{"formula": "Rh2GeSb", "sg": "P21/m, no. 11", "xc": "r²SCAN", "heat of formation [eV atom⁻¹]": -0.55}
{"formula": "Zn3Ga2Sn", "sg": "C2/m", "xc": "r²SCAN", "heat of formation [eV atom⁻¹]": 0.10}
{"formula": "LiCmTi2O6", "sg": "Pmc21, no. 26", "xc": "r²SCAN", "heat of formation [eV atom⁻¹]": -3.29}
{"formula": "Sc4Mn3LaO12", "sg": "Im-3, no. 204", "xc": "r2SCAN+U", "heat of formation [eV atom⁻¹]": -3.19}
{"formula": "Tc5Si3", "sg": "I4/mcm", "xc": "r²SCAN", "heat of formation [eV atom⁻¹]": -0.43}
{"formula": "CuP4Se4I", "sg": "Cmce", "xc": "r2SCAN+rVV10", "heat of formation [eV atom⁻¹]": -0.16}
{"formula": "Tc2GdP2", "sg": "I4/mmm, no. 139", "xc": "r²SCAN", "heat of formation [eV atom⁻¹]": -0.98}
{"formula": "Os3ZrBa4O12", "sg": "R-3m, no. 166", "xc": "r²SCAN", "heat of formation [eV atom⁻¹]": -2.37}
{"formula": "InAuHf2", "sg": "P4/mmm, no. 123", "xc": "r²SCAN", "heat of formation [eV atom⁻¹]": -0.36}
{"formula": "CdMgRb2As2", "sg": "P-4m2, no. 115", "xc": "r2SCAN+rVV10", "heat of formation [eV atom⁻¹]": -0.69}
{"formula": "SnPb2Rb3Cl9", "sg": "P-3m1, no. 164", "xc": "r2SCAN+rVV10", "heat of formation [eV atom⁻¹]": -1.69}
{"formula": "AlZrFe2", "sg": "Fm-3m, no. 225", "xc": "r²SCAN", "heat of formation [eV atom⁻¹]": -0.15}
{"formula": "MnAcGeO5", "sg": "C2/c, no. 15", "xc": "r2SCAN+U", "heat of formation [eV atom⁻¹]": -2.64}
{"formula": "AlIn7Sb8", "sg": "F-43m, no. 216", "xc": "r2SCAN+rVV10", "heat of formation [eV atom⁻¹]": -0.20}
{"formula": "C22H28MgN2O10", "sg": "P-1", "xc": "r2SCAN+rVV10", "heat of formation [eV atom⁻¹]": -0.49}
{"formula": "defect chalcopyrite In2CdSe4", "xc": "r2SCAN+rVV10", "heat of formation [eV atom⁻¹]": -0.71}
{"formula": "Au4Mn", "sg": "C2/m, no. 12", "xc": "r²SCAN", "heat of formation [eV atom⁻¹]": -0.16}
{"formula": "Li2AgPO4", "sg": "I-42m", "xc": "r²SCAN", "heat of formation [eV atom⁻¹]": -2.11}
{"formula": "CuIrHf2", "sg": "Fm-3m, no. 225", "xc": "r²SCAN", "heat of formation [eV atom⁻¹]": -0.60}
{"formula": "NpGdO4", "sg": "P4/mmm, no. 123", "xc": "r²SCAN", "heat of formation [eV atom⁻¹]": -3.56}
{"formula": "CaIn2F8", "sg": "C2/m", "xc": "r²SCAN", "heat of formation [eV atom⁻¹]": -3.10}
{"formula": "CrMg14Sb", "sg": "P-6m2, no. 187", "xc": "r²SCAN", "heat of formation [eV atom⁻¹]": 0.00}
{"formula": "VP", "sg": "Pnma, no. 62", "xc": "r²SCAN", "heat of formation [eV atom⁻¹]": -0.88, "experiment": "VP (P63/mmc): formation enthalpy = -255.2 kJ/mol (298 K, relative to red phosphorus)"}
{"formula": "InAu5Mg4", "sg": "P4/mmm, no. 123", "xc": "r²SCAN", "heat of formation [eV atom⁻¹]": -0.52}
{"formula": "Ni2YLiGe2", "sg": "P-3m1, no. 164", "xc": "r²SCAN", "heat of formation [eV atom⁻¹]": -0.64}
{"formula": "YSrBa2S4", "sg": "P2/m, no. 10", "xc": "r2SCAN+rVV10", "heat of formation [eV atom⁻¹]": -2.40}
{"formula": "Mn4ScSi2", "sg": "P42/mnm, no. 136", "xc": "r²SCAN", "heat of formation [eV atom⁻¹]": -0.42}
{"formula": "Ga4Ag8Y", "sg": "I4/mmm, no. 139", "xc": "r²SCAN", "heat of formation [eV atom⁻¹]": -0.14}
{"formula": "ZnRh4Sc3", "sg": "R-3m, no. 166", "xc": "r²SCAN", "heat of formation [eV atom⁻¹]": -0.97}
{"formula": "GaIn3Au2", "sg": "P-4m2, no. 115", "xc": "r²SCAN", "heat of formation [eV atom⁻¹]": -0.27}
{"formula": "AlPtPdBa", "sg": "R3m, no. 160", "xc": "r²SCAN", "heat of formation [eV atom⁻¹]": -0.87}
{"formula": "Ru3Nb2Ge2", "sg": "R3m, no. 160", "xc": "r²SCAN", "heat of formation [eV atom⁻¹]": -0.46}